{"compound": "TlMgVO4", "space_group": "F-43m", "method": "DFT-r2SCAN", "average volume per atom [Å³/atom]": 20.5}
{"compound": "orthorhombic Tb2Ni2Al", "space_group": "#71", "method": "DFT-r2SCAN", "average volume per atom [Å³/atom]": 18.6}
{"compound": "hexagonal Nb6NiAs2", "space_group": "#189", "method": "DFT-r2SCAN", "average volume per atom [Å³/atom]": 16.6}
{"compound": "cubic Fe7Ni", "space_group": "#229", "method": "DFT-r2SCAN", "average volume per atom [Å³/atom]": 11.6}
{"compound": "K2GeTe3O12", "space_group": "R-3m", "method": "DFT-r2SCAN", "average volume per atom [Å³/atom]": 13.8}
{"compound": "monoclinic Li2YPuTe4", "space_group": "#10", "method": "r2SCAN+rVV10", "average volume per atom [Å³/atom]": 29.1}
{"compound": "LaNb2Os2", "space_group": "I4/mmm", "method": "DFT-r2SCAN", "average volume per atom [Å³/atom]": 21.1}
{"compound": "orthorhombic Ba2Mg3", "space_group": "#43", "method": "DFT-r2SCAN", "average volume per atom [Å³/atom]": 39.5}
{"compound": "tetragonal Ba2PdZn4Ga3", "space_group": "#115", "method": "DFT-r2SCAN", "average volume per atom [Å³/atom]": 21.7}
{"compound": "hexagonal Gd5CuBi3", "space_group": "#193", "method": "r2SCAN+rVV10", "average volume per atom [Å³/atom]": 27.2}
{"compound": "monoclinic YBrCl2", "space_group": "#12", "method": "r2SCAN+rVV10", "average volume per atom [Å³/atom]": 31.4}
{"compound": "cubic CsNa4Hg3F12", "space_group": "#204", "method": "DFT-r2SCAN", "average volume per atom [Å³/atom]": 15.0}